MoZr₂Se₃Te₃ [P3m1] by HSE06 (remark: doubtful: it includes the strain energy of another functional's geometry) -> heat of formation -0.95 eV per atom
In₂Ni₃As [R-3m] by LDA (remark: doubtful: it includes the strain energy of another functional's geometry) -> heat of formation -0.15 eV per atom
DyAgCu₄ [F-43m] by r2SCAN -> heat of formation -0.19 eV per atom
MgAuAg [I4mm] by r2SCAN -> heat of formation -0.34 eV per atom
Cd2SnSiAs4 [I-42m] by LDA (remark: doubtful: it includes the strain energy of another functional's geometry) -> heat of formation -0.04 eV per atom
Ti₆Al₂PN [C2/m] by r2SCAN -> heat of formation -0.86 eV per atom
FePdB₂ [Imma], in the ferromagnetic phase by LDA (remark: doubtful: it includes the strain energy of another functional's geometry) -> heat of formation -0.19 eV per atom
Co₅Ga₆ [Immm] by PBEsol -> heat of formation -0.32 eV per atom
GeBiGaTe₄, 2D slab by r2SCAN+rVV10 -> heat of formation -0.12 eV per atom
Ge₈H₂₆Al₂N₄ [P-1] by HSE06 (remark: doubtful: it includes the strain energy of another functional's geometry) -> heat of formation -0.02 eV per atom
CdMgSeTe [R3m] by RPA@r2SCAN -> heat of formation -0.96 eV per atom
BaAgF₆ [R-3m] by r2SCAN-L (remark: doubtful: it includes the strain energy of another functional's geometry) -> heat of formation -2.16 eV per atom
Pb2Lu2ZnW2O12 [R-3] by r2SCAN (remark: doubtful: it includes the strain energy of another functional's geometry) -> heat of formation -2.46 eV per atom
CoCuAl2 [Imm2] by MACE-MPA-0 (machine-learned potential) -> heat of formation -0.24 eV per atom
MnFePt₄Ga₂ [P4/mmm] by LDA -> heat of formation -0.40 eV per atom
ZrCo6Ge6 [P6/mmm] by PET-OMat-S (machine-learned potential) -> heat of formation -0.34 eV per atom